* Al$_{3}$As$_{2}$N (space group #119), at 16 GPa: PBEsol calculated E$_{g}$ (direct) 1.121 eV